Simulation summary

According to rigid-ion Morse (force field), GeO<sub>6</sub>Si<sub>2</sub> (C222) ((001) biaxial strain, ε = -2.4%) has an elastic strain energy of 7.172 meV atom⁻¹ and a half-trace of the in-plane stress tensor (compression negative) of -3.241 GPa.